Computed values

We ran r2SCAN on the (001) surface of La2AuGaAl6 [P4mm] (ending in Ga over 2 Al and, on the other side, ending in La over Al) and found that its average surface energy is 1.25 J/m2 and its mean surface stress (fxx + fyy)/2 (tension positive) is 0.4 N/m. When Ca3Tl(111) surface [Fm-3m] (a half layer of Ca termination above Ca and Ca and, on the other side, a half layer of Ca termination above Tl) is calculated with r2SCAN, the average surface energy is 0.43 J/m2 and the mean surface stress (fxx + fyy)/2 (tension positive) is 1.6 N/m. We ran r2SCAN on Al5O8(10-13) surface [P6_3mc] (AlO2 (out of AlO6) termination above AlO3 and, on the other side, 2 O termination above Al, 4 O (out of AlO6) and AlO2) and found that its average surface energy is 1.24 J/m2 and its mean surface stress (fxx + fyy)/2 (tension positive) is 0.4 N/m. When Co(OH)2(100) surface [C2/m] (OH termination above Co) is calculated with r2SCAN+U+rVV10, the average surface energy is 0.72 J/m2, the occupied surface-state energy referenced to the valence band top is 0.14 eV, the E_CBM − ESS (lowest unoccupied surface state) is 0.66 eV and the mean surface stress (fxx + fyy)/2 (tension positive) is 1.0 N/m. When the (001) surface of LaPt2ZnSi [P4/nmm] (ending in Pt over La and, on the other side, ending in 2 Zn over Pt) is calculated with r2SCAN, the average surface energy is 1.29 J/m2 and the mean surface stress (fxx + fyy)/2 (tension positive) is 0.9 N/m. We ran r2SCAN on the (102) surface of ScMgPt2Ga4 [Amm2] (ending in half a plane of Mg over Sc and, on the other side, ending in half a plane of Mg over Ga) and found that its average surface energy is 1.31 J/m2 and its mean surface stress (fxx + fyy)/2 (tension positive) is 0.5 N/m. When CaMg2Ga2N4(100) surface [Cm] (a half layer of Ca termination above N) is calculated with r2SCAN, the average surface energy is 1.62 J/m2 and the mean surface stress (fxx + fyy)/2 (tension positive) is 1.1 N/m. We ran r2SCAN+rVV10 on CaLa5Te6(001) surface [C2/m] (CaLa2 termination above 3 Te and, on the other side, 3 Te termination above 3 La) and found that its average surface energy is 1.14 J/m2 and its mean surface stress (fxx + fyy)/2 (tension positive) is 0.1 N/m. We ran r2SCAN on the (0001) surface of Pt2Si [P-62m] (ending in Pt3Si2 over Pt3Si and, on the other side, ending in Pt3Si over Pt3Si2) and found that its average surface energy is 1.65 J/m2 and its mean surface stress (fxx + fyy)/2 (tension positive) is 2.3 N/m. When Ag2MgO4(211) surface [I4_1/a] (Ag termination above O and, on the other side, 2 O termination above MgO) is calculated with r2SCAN, the average surface energy is 1.01 J/m2 and the mean surface stress (fxx + fyy)/2 (tension positive) is 1.6 N/m. When Sr3Hg2(100) surface [P4/mbm] (Sr termination above Hg and, on the other side, Hg termination above Sr) is calculated with r2SCAN, the average surface energy is 0.51 J/m2 and the mean surface stress (fxx + fyy)/2 (tension positive) is 0.5 N/m. We ran r2SCAN on YbAgSi(10-10) surface [P-62m] (Ag termination above Si and, on the other side, YbAgSi termination above Ag) and found that its average surface energy is 1.32 J/m2 and its mean surface stress (fxx + fyy)/2 (tension positive) is 0.4 N/m. We ran r2SCAN on Ag2Al2Se3S(110) surface [C2] (S termination above Al and, on the other side, Ag termination above Se) and found that its average surface energy is 0.44 J/m2, its occupied surface-state energy referenced to the valence band top is 0.18 eV and its mean surface stress (fxx + fyy)/2 (tension positive) is -0.1 N/m. We ran r2SCAN on Heusler Ru2MnSi(111) surface [Fm-3m] (Ru termination above Si and, on the other side, Mn termination above Ru) and found that its average surface energy is 2.73 J/m2 and its mean surface stress (fxx + fyy)/2 (tension positive) is 4.1 N/m. We ran r2SCAN on the (101) surface of Ca5Si3 [I4/mcm] (ending in Ca over Ca and Si and, on the other side, ending in Ca over Si, Ca, Si, Ca and Si) and found that its average surface energy is 0.93 J/m2 and its mean surface stress (fxx + fyy)/2 (tension positive) is 0.6 N/m. When Ta5Ge3(110) surface [I4/mcm] (2 Ge termination above 2 Ta and, on the other side, 2 Ta termination above Ge) is calculated with r2SCAN, the average surface energy is 2.31 J/m2 and the mean surface stress (fxx + fyy)/2 (tension positive) is 3.9 N/m. When MgHgSi2As4(001) surface [I-4] (a half layer of HgSi termination above 2 As) is calculated with r2SCAN, the average surface energy is 0.85 J/m2, the occupied surface-state energy referenced to the valence band top is 0.20 eV, the E_CBM − ESS (lowest unoccupied surface state) is 0.42 eV and the mean surface stress (fxx + fyy)/2 (tension positive) is 0.7 N/m. We ran r2SCAN on Ba4Ru3O10(021) surface [Cmce] (Ru termination above Ba and, on the other side, Ba termination above BaO) and found that its average surface energy is 0.93 J/m2 and its mean surface stress (fxx + fyy)/2 (tension positive) is 0.7 N/m. We ran r2SCAN on Pr3OsO7(001) surface [Cmcm] (Pr2O3 termination above 2 O and, on the other side, 2 O termination above PrOs) and found that its average surface energy is 1.25 J/m2, its occupied surface-state energy referenced to the valence band top is 0.51 eV and its mean surface stress (fxx + fyy)/2 (tension positive) is 0.1 N/m. We ran r2SCAN on Sr3Al2Sn2(011) surface [Immm] (Sr termination above Sn and, on the other side, Sr termination above Sr and Sn) and found that its average surface energy is 0.83 J/m2 and its mean surface stress (fxx + fyy)/2 (tension positive) is 0.2 N/m. When post-perovskite CaPtO3(001) surface (CaO termination above O and, on the other side, O termination above Pt) is calculated with r2SCAN, the average surface energy is 1.74 J/m2, the occupied surface-state energy referenced to the valence band top is 0.78 eV, the E_CBM − ESS (lowest unoccupied surface state) is 0.36 eV and the mean surface stress (fxx + fyy)/2 (tension positive) is -0.7 N/m. When RuAl6(001) surface [Cmcm] (a half layer of Al termination above 2 Al and, on the other side, a half layer of Al termination above RuAl2) is calculated with r2SCAN, the average surface energy is 1.36 J/m2 and the mean surface stress (fxx + fyy)/2 (tension positive) is 1.4 N/m. We ran r2SCAN on the (101) surface of Nb2P5 [Pnma] (ending in half a plane of P over P, 2 P, Nb, half a plane of P and Nb and, on the other side, ending in half a plane of P over P, Nb, half a plane of P and Nb) and found that its average surface energy is 1.17 J/m2 and its mean surface stress (fxx + fyy)/2 (tension positive) is 2.9 N/m. We ran r2SCAN on La3Nb8O24(100) surface [C2/m] (O termination above O and Nb2O2 and, on the other side, 2 O termination above Nb2O2) and found that its average surface energy is 1.11 J/m2 and its mean surface stress (fxx + fyy)/2 (tension positive) is 0.7 N/m.